| Formula | Symmetry | Case | Functional | Remark | Largest spin moment on one atom [μB] |
|---|---|---|---|---|---|
| trigonal Cs3Sb2Cl9 | P-3m1 | Cd atom occupying a Sb lattice site, 25% Cd-doped | DD-r²SCANH | - | 0.176 |
| LuF3 | Pm-3m | neutral Lu self-interstitial, supercell of 32 atoms | DD-r²SCANH | doubtful: the result may have an error that comes from the set-up or the analysis | 0.121 |
| Ba2CrO3F (100) | P4/nmm | 3.9-Å-thick slab | DFT-r2SCAN | - | 2.405 |
| CsNdHgSe3 | Cmcm | - | DFT-HSE06 | - | 3.029 |